Computed values

[DFT-r2SCAN] Ni5B2 [C2/c]: shear modulus μ = 86 GPa, Young modulus = 232 GPa
[DFT-r2SCAN] Th2C [R-3m]: average volume per atom = 24.9 Å3/atom
[DFT-r2SCAN] tetragonal Fe3B [I-4], (112) surface: specific surface energy = 2.57 J m-2
[r2SCAN+rVV10] La2SnSe [I41/amd]: volumetric mass density = 6.18 g/cm³, E_hull (compound itself excluded from the hull) = 11 meV/atom, cohesive energy of the solid = 5.26 eV per atom, electronic density of states at the Fermi level N(EF) = 0.22 per eV per atom